DFT results

r2SCAN gives LaCm4N5 (I4, #79) a formation enthalpy of -1.55 eV/atom.
r2SCAN gives BiPt2O4 (I41/a) a formation enthalpy of -0.86 eV/atom.